Calculated properties

BaClN3(010) surface in #11, 6.7 Å thick by BEEF-vdW (remark: doubtful: it includes the strain energy of another functional's geometry) => surface energy 0.4 J/m²
I3Ni in #148, 2D sheet, 1 monolayer by r2SCAN+rVV10 => cleavage energy 0.2 J/m²
Co3Si(010) surface in #63, 7.3 Å thick by HSE06 (remark: doubtful: the cells may be in different spin or electronic states, so their differences needn't come from the stated change) => density of states within about 0.2 eV of the Fermi level 0.162 states/eV per atom, spin polarisation near the Fermi level 49.61 %, largest spin moment on one atom 1.879 μB
tungsten digermanide (WGe2) in #139, Re replacing W (Re_{W}), substitution level 1/9 by optB88-vdW => density of states within about 0.4 eV of the Fermi level 0.258 states/eV per atom
K3InCl6 in R-3, neutral Cu interstitial, 30-atom cell by PBEsol => net spin moment of the cell 1 μB, largest spin moment on one atom 0.227 μB
L12 Co3Ta, Pt replacing Ta (Pt_{Ta}), substitution level 1/8 by r2SCAN => density of states within about 0.4 eV of the Fermi level 0.707 states/eV per atom, spin polarisation near the Fermi level -77.80 %, net spin moment of the cell 18.94 μB, largest spin moment on one atom 1.192 μB
Ba5Sr2Au2 in P-3m1, (11-20) surface, 4.5 Å film by AM05 (remark: doubtful: it includes the strain energy of another functional's geometry) => surface energy 0.6 J/m²
BiIn4Sb3 in #107 by HSE06 (remark: doubtful: it includes the strain energy of another functional's geometry) => formation energy 0.0 eV per atom
At2Cd in #166 by PBEsol+D3 (remark: doubtful) => hole mass (harmonic mean over directions) 0.728 m_e
Co4Fe4NiPt(010) surface in #38, 7.2 Å thick by HSE06 => net magnetic moment 2.1 μB per atom
Y8GeP3Te4 in R-3m by PBEsol => density of states within about 0.4 eV of the Fermi level 0.318 states/eV per atom
hafnium(III) iodide (HfI3) in #162, neutral Hf vacancy (V_{Hf}), 24-site supercell, μ_I at the I-rich limit by rVV10 => formation energy -4.6 eV
Bi3Ga3Sc10 in #189, neutral native Sc interstitial (Sc_{i}), 32-site supercell by PBEsol => density of states within about 0.4 eV of the Fermi level 0.982 states/eV per atom
S4SnZr(100) surface in #4, 12.5 Å thick by PBEsol => calculated smallest direct gap 0.615 eV
ε-Al8Fe5, Be replacing Fe (Be_{Fe}) (12-fold site), substitution level 1/10 by SCAN => density of states within about 0.4 eV of the Fermi level 0.410 states/eV per atom, spin polarisation near the Fermi level -25.79 %, net spin moment of the cell 15.12 μB, largest spin moment on one atom 2.266 μB
Cu3Ni2Pt in #156 by MACE-MPA-0 (machine-learned potential) => lowest optical phonon at the zone centre (negative if imaginary) 49.65 cm⁻¹